DFT results

[LDA] ZrMn6GaGe5 [P-6m2], silicon on the germanium site (Si_Ge) (site 4 of 4), 1 of 15 replaced (remark: doubtful: it includes the strain energy of another functional's geometry): substitution energy E_sub = -0.23 eV
[HSE06] InGa5As6 [P-4m2], silicon on the gallium site (Si_Ga) (site 3 of 3), 1 of 20 replaced: substitution energy E_sub = 1.75 eV
[rVV10] TiMo2S6 [Cm], V substituting for Mo (site 2 of 2), 1 in 6: substitution energy E_sub = -0.05 eV
[HSE06] InBiO4 [P2/c], zinc on the indium site (Zn_In), 1 of 4 replaced (remark: doubtful: it includes the strain energy of another functional's geometry): substitution energy E_sub = 2.96 eV